Calculated properties

gas-phase reaction InH2(OEt) → InH3 + MeCHO by CCSD(T)//PBE0-D3(BJ) (remark: not checked against measurements) → reaction enthalpy at 298 K 101.7 kJ/mol
fcc Ir Σ3(112)[11̄0] symmetrical tilt grain boundary with Th solute, 1 solute atom per 0.72 nm² by DFT (r2SCAN) (remark: this method missed its lab check) → segregation energy from a substitutional site in bulk Ir (negative if bound) (most stable site) -1.89 eV
Al(NiPr₂)⁺ formation from gas-phase AlCl(NiPr₂) (e⁻ + AlCl(NiPr₂) → Al(NiPr₂)⁺ + Cl + 2e⁻) by r2SCAN-D4//ωB97X-D3(BJ) (remark: not checked against measurements) → thermochemical threshold energy at 0 K 10.75 eV
corundum (alumina), F-for-O substitution neighboring an Al vacancy, charge 0, spin 1, about C1 symmetry, nucleus: O with 4 Al at 1.86 to 2.07 Å, 2.28 Å from the atom with the most spin by PBEsol on HSE06 geometries → isotropic ¹⁷O hyperfine coupling a -12.0 MHz, axial ¹⁷O hyperfine coupling b (A∥ = a + 2b) -12.4 MHz, quadrupole coupling eQVzz/h of ¹⁷O 3.25 MHz, net spin on the atom (in its Voronoi cell) 0.152 electrons
bare monoclinic ZrO2(-111), ordered monolayer of the carboxylic acid C9H18O2 (R-COOH → RCOO* + H*, R = octyl, H* on a surface anion), 4.51 molecules per nm², 2 per cell by rev-vdW-DF2 (remark: not checked against measurements) → reaction energy per molecule (from the uncoated surface and the gas, negative if favourable) -2.49 eV, reaction energy per area (from the uncoated surface and the gas, negative if favourable) -11.2 eV/nm²
F-covered monoclinic HfO₂(1̄11), 18.3 F atoms/nm², reaction Hf(OCH3)3* + F* + Si(CH3)3(OCH3)(g) → Hf(OCH3)4* + SiF(CH3)3(g) at a top Hf atom (originally bonded to already come out onto the surface, 6.3 Å from its site, and has 6 F), on a reconstructed surface, cell area 1.31 nm² by ωB97M-V//r2SCAN+rVV10 (remark: not checked against measurements; includes a rearrangement of the surface; the surface has many rebuilt forms, and lower ones may exist; the surface is metastable, as it has a lower form) → reaction energy of the ligand's uptake -0.34 eV
gas-phase reaction NiBr2 + NH3 → NiBr(NH2) + HBr by transition-state theory on PBE0-D3(BJ) (remark: not checked against measurements; the saddle lies below the separated products; the barrier from the reactants' complex may be much higher) → log10 of the rate per molecule in s⁻¹ under 100 Pa of the co-reactant (200 °C) -4.5, log10 of the rate per molecule in s⁻¹ under 100 Pa of the co-reactant (300 °C) -3.0, log10 of the rate per molecule in s⁻¹ under 100 Pa of the co-reactant (400 °C) -1.9
scission of surface-bound CH₂CCH into surface-bound CH₂C and CH on Co(0001) by harmonic transition-state theory on RPBE//rev-vdW-DF2 → log10 of the forward rate constant in s⁻¹ (200 °C) 1.7, log10 of the forward rate constant in s⁻¹ (300 °C) 3.7, log10 of the forward rate constant in s⁻¹ (400 °C) 5.1, log10 of the backward rate constant in s⁻¹ (300 °C, per site at unit coverages) 6.5
the reaction C2* → 2 C* on N-terminated ε-TaN(10-11) by RPBE//rev-vdW-DF2 (remark: a much lower path may exist) → activation barrier from the adsorbed reactant 3.19 eV
near-interfacial O_i defect in a SiO₂/Si₃N₄ stack, site in a-Si₃N₄ at 0.5 Å from interface no. 1, coordinated by 2 Si in the +1 state and by 2 Si in the -2 state by HISS (remark: one site in one model; the glass itself may hold the carrier; the same calculation in HSE06 missed its lab check) → transition level above valence band of amorphous Si3N4 (+1/0) 0.67 eV
gas-phase dissociative ionization e⁻ + BMe3(PH3) → BMe2(PH3)⁺ + CH3 + 2 e⁻ by B2GP-PLYP-D3(BJ)//ωB97X-D3(BJ) (remark: not checked against measurements) → thermochemical threshold energy at 0 K 8.94 eV
the gas-phase ligand exchange SiBr4 + SiH2Cl2 → SiBr3Cl + SiH2BrCl by ωB97M-V//ωB97X-D3(BJ) → Eckart tunneling factor at the highest transition state (100 °C) 1, Eckart tunneling factor at the highest transition state (200 °C) 1, Eckart tunneling factor at the highest transition state (300 °C) 1, Eckart tunneling factor at the highest transition state (400 °C) 1
amorphous LaAlO3, reaction La-O + H2O → La-OH + H-O of one molecule with one La-O bond, mean over 2 typical bonds by rev-vdW-DF2 on r2SCAN+rVV10 geometries (remark: barely checked against measurements; a learned potential made the glass; probably about 0.2 eV too low, to judge by coupled cluster on molecules; the search is unsure in glasses with a metal; many such bonds gave no path; the molecule may have easier ways to react; at some sites the attacked bond doesn't fully break; at some sites a higher saddle may lie on the way) → transition-state energy (relative to the free gas and the empty glass) 0.32 eV
BN in F-43m, Si on B's site, charge -1, atom: Si with 4 N at 1.69 to 1.77 Å and 2 B at 2.07 Å, part of the defect by DFT (r2SCAN) → Bader charge of Si (ground state) 3.05 e
gas-phase dissociation WPhF5⁺ (rearranged) → WF5 + Ph⁺ by ωB97M-V//ωB97X-D3(BJ) (remark: not checked against measurements) → dissociation energy at 0 K 1.42 eV
sphalerite-structure AlN:Er (4.17 at.% of cations), stress-free, Al₄₆Er₂N₄₈ SQS supercell, one configuration by DFT-PBEsol (remark: not checked against measurements) → energy relative to the wurtzite phase 50.9 meV per formula unit